Calculated properties

B2 MgAu in Pm-3m / EAM (force field) / elastic constant C11 86.19 GPa / elastic constant C12 103.2 GPa / elastic constant C44 65.94 GPa
wurtzite CdS in P63mc / optB88-vdW / bulk modulus 58 GPa; vs expt.: bulk modulus = 64.3 GPa
SnZrTe<sub>4</sub>, nanosheet, +2.4% uniaxial strain along a shortest lattice vector, other dimensions held / LDA / work function 5.46 eV
Ti<sub>2</sub>Zr in P6/mmm, hexagonal, +1.5% biaxial strain in the (0001) plane / PBEsol / lowest optical phonon at the zone centre (negative if imaginary) 115.2 cm⁻¹
Ti<sub>2</sub>HfPb<sub>3</sub>O<sub>9</sub> in P4/mmm, tetragonal / SevenNet-l3i5 (machine-learned potential) / lowest optical phonon at the zone centre (negative if imaginary) -225.8 cm⁻¹
Al3P2As in P3m1 / GFN1-xTB (tight binding) / bulk modulus 69 GPa
BaAl2PbO6 in R32, at 6 GPa / PET-OMAD-S (machine-learned potential) / volume 10.8 Å³/atom
MgSiTa<sub>2</sub>O<sub>8</sub> in P2, monoclinic / PBE (remark: doubtful: it includes the strain energy of another functional's geometry) / energy of formation -2.76 eV/atom
TiSi<sub>4</sub>C<sub>5</sub> in R3m, rhombohedral / SevenNet-l3i5+D3(BJ) (machine-learned potential) / bulk modulus 177 GPa
Mo<sub>4</sub>S<sub>5</sub>Te<sub>3</sub> in Pm, monoclinic, +2% uniaxial strain along [010] / PET-MAD-S 1.6+D3(BJ) (machine-learned potential) / energy relative to the unstrained cell 4.047 meV/atom / uniaxial stress, positive in tension 3.098 GPa
Si3Ge5 in Pmm2, -0.75% biaxial strain in the (100) plane / PBEsol / lowest optical phonon at the zone centre (negative if imaginary) 76.32 cm⁻¹
cubic PbCsCl<sub>3</sub> / r2SCAN+D3(BJ) / theoretical smallest direct gap 2.302 eV